- GeBiSe₃ (R-3): r2SCAN+D3(BJ) (remark: without LO-TO splitting) highest phonon wavenumber at q = 0 (without LO–TO splitting) 321 cm^-1